DFT results

In3Se4 in P-3m1 by r2SCAN+rVV10 => bulk modulus K 43 GPa
RaGa$_{4}$O$_{7}$ in P6$_{3}$/m by r2SCAN => computed E$_{gap}$ 3.61 eV
Mn$_{3}$Nb$_{8}$O$_{16}$ in P$\bar{1}$ by r2SCAN => net spin moment 0.00 μB per atom
Ti$_{3}$TaAl$_{8}$ in Imm2 by r2SCAN => shear modulus G 91 GPa, elastic modulus (E) 219 GPa
Ba5Bi3 in P63/mcm, (0001) surface by r2SCAN (remark: on (0001), nearest to Ba) => dissociative chemisorption energy of CH$_{4}$ with fragments on neighbouring sites at the r²SCAN level -0.85 eV
Sc$_{2}$Zr$_{8}$O$_{19}$ in P$\bar{4}$m2 by r2SCAN+rVV10 => computed E$_{gap}$ 2.99 eV
CaMnGeO$_{5}$ in C2/c by r2SCAN+U => formation energy from the elements -2.34 eV per atom
K$_{4}$Ba$_{8}$SbAs$_{3}$O$_{4}$ in P1 by r2SCAN+rVV10 => bulk modulus K 37 GPa
La$_{7}$Pt$_{20}$B$_{8}$ in I4/mmm by r2SCAN => D$_{calc}$ 14.09 g/cm^3, formation energy ΔE$_{cp}$ relative to the most competing phases 52 meV/atom, cohesive energy (E$_{coh}$) 6.36 eV per atom, DOS at E$_{F}$ 0.30 per eV per atom
Sc$_{4}$Ti$_{4}$WRu$_{6}$Ir(111) slab in Fm$\bar{3}$m by PBEsol => surface formation energy 2.42 J/m²
RhIn$_{2}$Ga in P4$_{2}$/mnm by r2SCAN+rVV10 => average volume per atom 20.5 Å3/atom
KBa$_{3}$Cu$_{8}$S$_{8}$ in Pm by r2SCAN => bulk modulus K 57 GPa
Ni$_{8}$GeSi$_{7}$ in P$\bar{1}$ by r2SCAN => formation energy from the elements -0.44 eV per atom
CaNi$_{4}$B(11$\bar{2}$2) slab in P6/mmm, spin-unpolarized by r2SCAN => vacuum work function 3.73 eV
TaTeSe in Cm by r2SCAN+D4 => weighted surface energy of the Wulff shape 0.33 J/m², percentage area of the main crystallographic form in the equilibrium habit 54 %, Wulff shape flatness 2.66, elongation ratio of the Wulff shape 1.25, equilibrium morphology sphericity 0.75, formation energy of a 5-nanometer particle -0.608 eV per atom
Hf$_{2}$Nb$_{3}$CuSi$_{3}$ in Pnma by r2SCAN => average volume per atom 16.5 Å3/atom
CuAlSi$_{2}$TeSe$_{5}$ in P2 by r2SCAN+rVV10 => average volume per atom 24.0 Å3/atom
Cs4Nb20S41 in R3m by r2SCAN+rVV10 => maximum local moment m$_{max}$ 0.35 Bohr magnetons, net magnetization 0.01 T, magnitude of the spin polarisation P at the Fermi energy 6 %, FM stabilisation energy against the most favourable competing order -14 meV per magnetic atom
Rb$_{3}$Ba$_{5}$TiNb$_{2}$VO$_{15}$(O$_{2}$) in P1 by an optimally tuned hybrid (PBE-based) => tuned short-range Fock exchange fraction α 24.1 %, position variance ⟨r²⟩ − ⟨r⟩² of the tuning Wannier function 1.35 Å²
PbSb$_{3}$(N$_{3}$)$_{12}$ in P1 by r2SCAN+rVV10 => computed lowest direct bandgap 1.00 eV
NbO(PO$_{4}$) (niobium oxide phosphate) in Pna2$_{1}$, (201) facet by r2SCAN => surface formation energy 1.20 J/m²
Mg$_{2}$VB$_{5}$ in R$\bar{3}$m by r2SCAN => formation energy from the elements -0.39 eV per atom
La$_{2}$MoO$_{6}$ in I4$_{1}$/acd, F interstitial defect by r2SCAN, against HSE06's band edges => donor level below the CBM 2.05 eV, depth of the deepest CTL from the closest band edge 1.95 eV, acceptor level above the VBM 1.95 eV
TlGaO$_{2}$ in I$\bar{4}$2d by r2SCAN+rVV10 => computed lowest direct bandgap 2.84 eV